Simulation summary

compound & symmetry & system & method & remark & result & measured \\
\hline
Sc$_3$YSe$_6$ & P2$_1$/m, #11 & interstitial Sc & r2SCAN with HSE06 band edges & further charges may be stable & (+3/+2) triple donor level above the valence band 0.85 eV; (+3/+2) triple donor level below the conduction band 0.32 eV & - \\
wurtzite ZnSe & - & N-for-Se substitution & r2SCAN with HSE06 band edges & - & (0/-1) acceptor level above the valence band 0.11 eV; (0/-1) acceptor level below the conduction band 2.35 eV & ZnSe (F-43m): defect level above the valence band = 114 meV, or 0.114 eV (for N, acceptor, LPE and OMCVD-grown, photoluminescence), defect level above the valence band = 110 meV (for N, acceptor) \\
cubic antiperovskite BiSr$_3$N & - & O-for-N substitution & hybrid DFT (HSE06) & - & (+1/0) donor level above the valence band 0.92 eV; (+1/0) donor level below the conduction band 0.00 eV & - \\
Ca2(Se2O5)(SeO3) & P-1 & Na on Ca's site, site 2i at 0.21 0.34 0.04 & hybrid DFT (HSE06) & further charges may be stable & (+1/-1) transition level above the valence band 0.96 eV; (+1/-1) transition level below the conduction band 3.97 eV & - \\